Calculated properties

r2SCAN+rVV10 gives the reaction S-S + HCl → S-Cl + H-S of one molecule with one S-S bond in a-GeS2 (at one 2.06 Å bond picked for a low transition state, with the attacked S bonded to 1 S and 1 Ge, and the leaving S to 2 S at an angle of 107° to the bond) (remark: this method missed its lab check on reaction energies; a learned potential made the glass) a free energy of reaction (each gas at 1 bar, 25 °C) of 1.44 eV, a free energy of reaction (each gas at 1 bar, 400 °C) of 1.98 eV and a free energy of reaction (each gas at 1 bar, 900 °C) of 2.68 eV.
r2SCAN+rVV10 gives the reaction Y-O + HBr → Y-Br + H-O of one molecule with one Y-O bond in amorphous Y2O3 (at one 2.2 Å bond picked as typical, with the attacked Y bonded to 6 O, and the leaving O to 4 Y at angles of 104°, 106° and 134° to the bond) (remark: this method missed its lab check on reaction energies; a learned potential made the glass; other bonds change too; the search is unsure in glasses with a metal; the molecule falls apart with no barrier; the attacked bond doesn't fully break) a free energy of reaction (each gas at 1 bar, 25 °C) of 0.66 eV, a free energy of reaction (each gas at 1 bar, 400 °C) of 1.26 eV and a free energy of reaction (each gas at 1 bar, 900 °C) of 2.05 eV.
r2SCAN+rVV10 gives the reaction Si-C + HCl → Si-Cl + H-C of one molecule with one Si-C bond in non-crystalline SiC hydrogenated to 42 at.% H (cell formula Si40C44H60) (reaction at Si having 1 Si–H and 3 Si–C bonds, cleaving a representative 1.95 Å bond to C that is 4-fold coordinated by Si at 108°, 109° and 110° to the cleaved bond) (remark: this method missed its lab check on reaction energies; the glass is a bond-switching model) a free energy of reaction (each gas at 1 bar, 25 °C) of 0.37 eV, a free energy of reaction (each gas at 1 bar, 400 °C) of 0.98 eV and a free energy of reaction (each gas at 1 bar, 900 °C) of 1.78 eV.
r2SCAN+rVV10 predicts that the reaction Se-Se + HF → Se-F + H-Se of one molecule with one Se-Se bond in a-As2Se3 (at one 2.35 Å bond picked for a low transition state, for a low product and as typical, with the attacked Se bonded to 1 Se and 1 As, and the leaving Se to 1 Se and 1 As at an angle of 101° to the bond) (remark: this method missed its lab check on reaction energies; a learned potential made the glass; other bonds change too; the attacked bond doesn't fully break) has a free energy of reaction (each gas at 1 bar, 25 °C) of 1.41 eV, a free energy of reaction (each gas at 1 bar, 400 °C) of 1.93 eV and a free energy of reaction (each gas at 1 bar, 900 °C) of 2.59 eV.
r2SCAN+rVV10 gives the reaction Ge-Se + HBr → Ge-Br + H-Se of one molecule with one Ge-Se bond in a-GeSe2 (at one 2.51 Å bond picked as typical, with the attacked Ge bonded to 3 Se and 1 Ge, and the leaving Se to 3 Ge at angles of 105° and 111° to the bond) (remark: this method missed its lab check on reaction energies; a learned potential made the glass) a free energy of reaction (each gas at 1 bar, 25 °C) of 0.52 eV, a free energy of reaction (each gas at 1 bar, 400 °C) of 1.06 eV and a free energy of reaction (each gas at 1 bar, 900 °C) of 1.74 eV.
r2SCAN+rVV10 predicts that the reaction Si-CH3 + CH3OH → Si-OCH3 + CH4 of one molecule with one Si-CH3 bond in low-k organosilicate glass (SiCOH) with a 1:1 CH3:Si ratio (Si22C22O33H66 supercell) (single typical site: bond length 1.86 Å, Si under attack with 2 O and 2 C neighbors, departing C with 3 H and 1 Si neighbors and angles to the bond of 110°, 111° and 112°) (remark: this method missed its lab check on reaction energies; the glass is a bond-switching model) has a free energy of reaction (each gas at 1 bar, with the by-product removed to the gas, 25 °C) of -1.24 eV, a free energy of reaction (each gas at 1 bar, with the by-product removed to the gas, 400 °C) of -1.15 eV and a free energy of reaction (each gas at 1 bar, with the by-product removed to the gas, 900 °C) of -1.02 eV.
r2SCAN+rVV10 predicts that the reaction In-O + H2 → In-H + H-O of one molecule with one In-O bond in a-InGaZnO4 (one typical site with d(In–O) = 2.19 Å, CN(attacked In) = 6 O, CN(leaving O) = 4 In, ∠In–O–In = 108°, 112° and 139° to this bond) (remark: this method missed its lab check on reaction energies; a learned potential made the glass; other bonds change too; the search is unsure in glasses with a metal; reducing the cations instead may be far more favourable) has a free energy of reaction (each gas at 1 bar, 25 °C) of 1.83 eV, a free energy of reaction (each gas at 1 bar, 400 °C) of 2.33 eV and a free energy of reaction (each gas at 1 bar, 900 °C) of 3.01 eV.
r2SCAN+rVV10 predicts that the reaction Si-O + CH3OH → Si-OCH3 + H-O of one molecule with one Si-O bond in borophosphosilicate glass (Si28B6P4O75, B:P:Si = 3:2:14) (one representative site, d(Si–O) = 1.6 Å, ∠Si–O–Si = 138°, attacked Si bound to 4 O, leaving O to 2 Si) (remark: this method missed its lab check on reaction energies; the glass is a bond-switching model) has a free energy of reaction (each gas at 1 bar, 25 °C) of 1.04 eV, a free energy of reaction (each gas at 1 bar, 400 °C) of 1.76 eV and a free energy of reaction (each gas at 1 bar, 900 °C) of 2.66 eV.